Simulation summary

At the HSE level, hydrogen interstitial (H_i) in a-In-Ga-Zn-O with In:Ga:Zn = 2:1:3 (model 1 (162 atoms/cell)) (remark: a learned potential made the glass; the activation energy is too high, to judge by measurements) shows a long-range E_m from the lowest-energy site in the +1 charge state of 1.50 eV. According to HSE, V_O in amorphous In-Zn-O (In:Zn = 2:1 at. ratio) (averaged across samples) (remark: a learned potential made the glass; not checked against measurements) has a long-range E_m from the lowest-energy site in the +2 charge state of 1.15 eV. At the HSE level, missing oxygen atom in amorphous In-Ga-Zn oxide with In, Ga and Zn in the atomic ratio 3:1:2 (model 6 (168 atoms/cell)) (remark: a learned potential made the glass; not checked against measurements; corrected for the glass's own relaxation; a lower path may be missing) shows a long-range E_m from the lowest-energy site in the +2 charge state of 1.43 eV. According to HSE, missing oxygen atom in amorphous In-Ga-Zn oxide with In, Ga and Zn in the atomic ratio 5:1:3 (model 5 (168 atoms/cell)) (remark: a learned potential made the glass; not checked against measurements) has a long-range E_m from the lowest-energy site in the +2 charge state of 1.32 eV. At the HSE level, missing oxygen atom in amorphous In-Ga-Zn oxide with In, Ga and Zn in the atomic ratio 2:1:1 (averaged across samples) (remark: a learned potential made the glass; not checked against measurements) shows a long-range E_m from the lowest-energy site in the +2 charge state of 1.31 eV. According to HSE06 (relaxed in HSE06), an O vacancy in amorphous In-Ga-Zn oxide (In:Ga:Zn = 1:1:4) (156-atom sample no. 5) (remark: a learned potential made the glass; not checked against measurements; corrected for the glass's own relaxation) has a long-range E_m from the lowest-energy site in the +2 charge state of 1.38 eV. At the DD-PBE0 level, interstitial H in amorphous In-Ga oxide (In:Ga = 1:1) (180-atom sample no. 6) (remark: a learned potential made the glass; the activation energy is too high, to judge by measurements) shows a long-range E_m from the lowest-energy site in the +1 charge state of 1.51 eV. According to DD-PBE0, hydrogen interstitial (H_i) in amorphous In-Ga oxide with In:Ga = 2:1 (averaged across samples) (remark: a learned potential made the glass; the activation energy is too high, to judge by measurements) has a long-range E_m from the lowest-energy site in the +1 charge state of 1.39 eV. At the DD-PBE0 level, interstitial H in amorphous In-Zn oxide (In:Zn = 1:5) (150-atom sample no. 3) (remark: a learned potential made the glass; the activation energy is too high, to judge by measurements) shows a long-range E_m from the lowest-energy site in the +1 charge state of 1.26 eV. At the r²SCAN level, V_O in amorphous In-Zn-O (In:Zn = 1:3 at. ratio) (model 3 (153 atoms/cell)) (remark: a learned potential made the glass; not checked against measurements) shows a long-range E_m from the lowest-energy site in the +2 charge state of 1.54 eV. According to HISS, an O vacancy in amorphous In-Ga-Zn oxide (In:Ga:Zn = 10:1:1) (mean over samples) (remark: a learned potential made the glass; not checked against measurements) has a long-range E_m from the lowest-energy site in the +2 charge state of 1.41 eV. According to HISS, V_O in amorphous In-Ga-O (In:Ga = 1:5 at. ratio) (model 5 (180 atoms/cell)) (remark: a learned potential made the glass; not checked against measurements) has a long-range E_m from the lowest-energy site in the +2 charge state of 1.76 eV.